Computed values

Task: estimate the TASK on r²SCAN geometries result for Cd-doped Ge (Fd-3m, 6.8×10²⁰ cm⁻³, 1.56 at.% substitutional Cd) (neutral dopants on a regular lattice, r2SCAN cell of the dopant-free crystal, SOC off, L valley used for the CBM) (remark: not checked against measurements).
Answer: Γ-valley offset from the conduction band edge in the undoped material -0.077 eV, Gamma-valley energy shift with respect to the CB edge due to doping 0.011 eV, Δ-valley energy at 0.81 Γ–X relative to the CBM (undoped) 0.439 eV and dopant-induced change in the offset from the band edge of the conduction valley at 0.81 of the Γ–X line -0.015 eV

Q: What does DFT-r2SCAN give for S-doped Ge (Fd-3m, 3.4×10²⁰ cm⁻³, 0.781 at.% substitutional S) (neutral dopants on a regular lattice, r2SCAN cell of the dopant-free crystal, SOC off, L valley used for the CBM) (remark: not checked against measurements; its carriers are neither clearly free nor bound)?
A: The Γ-valley offset from the conduction band edge in the undoped material is -0.062 eV, the Gamma-valley energy shift with respect to the CB edge due to doping is -0.026 eV, the Δ-valley energy at 0.81 Γ–X relative to the CBM (undoped) is 0.346 eV and the dopant-induced change in the offset from the band edge of the conduction valley at 0.81 of the Γ–X line is 0.126 eV.